Computed values

According to r2SCAN meta-GGA, I_S in KCuS (Pnma) (site fraction 1/8) has a total spin moment ms of the cell of 1 μB and a largest single-site spin moment (m_max) of 0.087 μB.
According to DFT-LDA, the (11-20) CrMoCN surface (P3m1) (thickness t = 7.0 Å) has a density of states within about 0.2 eV of the Fermi energy of 0.539 states/eV per atom.
At the DFT-LDA level, a free-standing 2D crystal of Hf2SnS4Se2 (Cm) (1 ML) shows a hole effective mass (harmonic mean over directions) of 0.316 m_e.
According to r2SCAN meta-GGA, P_N in In3NAsSb (Imm2) (site fraction 1/5) has a lattice parameter a of 4.203 angstrom, a lattice parameter b of 4.216 angstrom, a c of 17.70 angstrom, an average distance from the dopant site to its 4 nearest neighbors of 2.673 angstrom and a per-atom volume change ΔV/V0 of 3.119 %.
At the rev-vdW-DF2 level, Mg_Sc in Sc4Rh7Ge6 (Im-3m) (site fraction 1/8) (remark: doubtful: it includes the strain energy of another functional's geometry) shows an energy of substitution of 1.42 eV.
At the r2SCAN meta-GGA level, the (100) K2NaTiOF5 surface (I4mm) (thickness t = 5.9 Å) shows a surface formation energy of 0.44 J/m^2.
According to HISS, the (100) perovskite InCrO3 surface (thickness t = 5.4 Å) (remark: not the ground state; doubtful: it includes the strain energy of another functional's geometry) has a surface formation energy of 1.75 J/m^2.
According to DFT (PBEsol), Al4Te3S3 (Cm) has a formation energy from the elements of -0.73 eV atom⁻¹.
According to r2SCAN+rVV10, the (100) LaPdNiSb2 surface (P4/nmm) (thickness t = 6.8 Å) has a workfunction of 4.08 eV.
At the DFT (PBEsol) level, Br_Te in Pd5Ag2Te (I4mm) (site fraction 1/4) shows a density of states within about 0.4 eV of the Fermi energy of 0.525 states/eV per atom.
At the DFT (PBEsol) level, MgLaPd (P-62m) shows a density of states within about 0.2 eV of the Fermi energy of 0.709 states/eV per atom.
According to r2SCAN meta-GGA, Ag2AlGaS2Te2 (C2) has a formation energy from the elements of -0.55 eV atom⁻¹.